Computed values

According to DFT-r2SCAN, Hf24CrSi15 (Imm2) has a calculated density of 10.95 g/cm3, a decomposition energy ΔE_d (compound minus competing phases) of 45 meV atom⁻¹, a cohesion energy of 6.42 eV/atom and a N(E_F) of 0.61 per eV per atom. According to r²SCAN+rVV10, Ca3TlBi2 (#123) has a calculated density of 6.89 g/cm3, a decomposition energy ΔE_d (compound minus competing phases) of 133 meV atom⁻¹, a cohesion energy of 3.10 eV/atom and a N(E_F) of 0.55 per eV per atom. According to DFT-r2SCAN, CaIn (#139) has a calculated density of 4.57 g/cm3, a decomposition energy ΔE_d (compound minus competing phases) of -46 meV atom⁻¹, a cohesion energy of 2.83 eV/atom and a N(E_F) of 0.40 per eV per atom. According to DFT-r2SCAN, ZrFeGe2 (#55) has a calculated density of 7.64 g/cm3, a decomposition energy ΔE_d (compound minus competing phases) of 9 meV atom⁻¹, a cohesion energy of 5.01 eV/atom and a N(E_F) of 0.46 per eV per atom. According to r²SCAN+U, CaVSi2O6 (#15) has a calculated density of 3.57 g/cm3 and a decomposition energy ΔE_d (compound minus competing phases) of -10 meV atom⁻¹. According to r²SCAN+D4, As2O3 (#4) has a calculated density of 4.08 g/cm3 and a decomposition energy ΔE_d (compound minus competing phases) of 6 meV atom⁻¹. In experiments on As2O3 (phase not stated), the density is 3.865 g/cm³ (289 K, specific gravity 60/60 F). According to r²SCAN+rVV10, Ba6Al2O8(O2) (#87) has a calculated density of 5.55 g/cm3, a decomposition energy ΔE_d (compound minus competing phases) of 53 meV atom⁻¹ and a cohesion energy of 5.65 eV/atom. According to r²SCAN+rVV10, Ac2InTe (R-3m) has a calculated density of 7.48 g/cm3, a decomposition energy ΔE_d (compound minus competing phases) of 95 meV atom⁻¹, a cohesion energy of 4.32 eV/atom and a N(E_F) of 0.49 per eV per atom. At the DFT-r2SCAN level, Fe3AlC (#166) shows a calculated density of 6.18 g/cm3, a decomposition energy ΔE_d (compound minus competing phases) of 118 meV atom⁻¹, a cohesion energy of 5.07 eV/atom and a N(E_F) of 0.64 per eV per atom. According to r²SCAN+rVV10, CaYBiS4 (#10) has a calculated density of 4.36 g/cm3, a decomposition energy ΔE_d (compound minus competing phases) of 47 meV atom⁻¹ and a cohesion energy of 4.75 eV/atom. At the DFT-r2SCAN level, V72ZnGe23N24 (#42) shows a calculated density of 6.75 g/cm3, a decomposition energy ΔE_d (compound minus competing phases) of 16 meV atom⁻¹, a cohesion energy of 5.32 eV/atom and a N(E_F) of 0.61 per eV per atom. At the r²SCAN+rVV10 level, RuTlSn4 (Cmcm) shows a calculated density of 8.93 g/cm3, a decomposition energy ΔE_d (compound minus competing phases) of 165 meV atom⁻¹, a cohesion energy of 3.73 eV/atom and a N(E_F) of 0.56 per eV per atom. At the r²SCANh level, 211 MAX phase Zr2AlC shows a calculated density of 5.31 g/cm3 and a decomposition energy ΔE_d (compound minus competing phases) of 42 meV atom⁻¹. Measurements on Zr2AlC (P63/mmc) find a density of 5.3 g/cm³ (theoretical density from lattice parameters). According to DFT-r2SCAN, ordered ZnTe0.5Se0.5 (#160) has a calculated density of 5.46 g/cm3, a decomposition energy ΔE_d (compound minus competing phases) of 31 meV atom⁻¹ and a cohesion energy of 2.61 eV/atom. According to DFT-r2SCAN, Mo7Cr (#166) has a calculated density of 9.82 g/cm3, a decomposition energy ΔE_d (compound minus competing phases) of 59 meV atom⁻¹, a cohesion energy of 5.29 eV/atom and a N(E_F) of 0.41 per eV per atom. According to r²SCAN+rVV10, ScAl2B6 (#191) has a calculated density of 3.39 g/cm3, a decomposition energy ΔE_d (compound minus competing phases) of 36 meV atom⁻¹, a cohesion energy of 5.85 eV/atom and a N(E_F) of 0.18 per eV per atom.